DFT results

Ge2Sb2Te5 (GST) (Cm), (010) face, 6.1 Å slab
functional: DFT-PBE
calculated VBM–CBM gap: 0.7 eV
measured: bulk Ge2Sb2Te5 (phase not stated): optical gap = 0.5 eV (polycrystal, optical absorption)